Calculated properties

We ran DFT (r2SCAN) on IrCs4O6 (space group No. 167) and found that its states at Fermi level with spin-orbit coupling is 0.29 per eV per atom.